First-principles data

crystal & symmetry & functional & formation energy [eV/atom] \\
\hline
ScHfAu & No. 12 & DFT (r2SCAN) & -0.5 \\